alpha-alumina, Rh_{i}, defect charge +2, electron spin 1/2, point symmetry close to Ci by PBEsol on HSE06 geometries => net spin magnetization summed over all Al sites 0.00 electrons, net spin magnetization summed over all O sites 0.34 electrons, net spin magnetization summed over all Rh sites 0.66 electrons
wurtzite aluminum nitride, Be_{Al}-B_{Al}, q = 0, S = 1/2, approximately C1 symmetry by DFT-HSE06 => net spin magnetization summed over all Al sites 0.01 electrons, net spin magnetization summed over all B sites -0.01 electrons, net spin magnetization summed over all Be sites 0.01 electrons, net spin magnetization summed over all N sites 0.99 electrons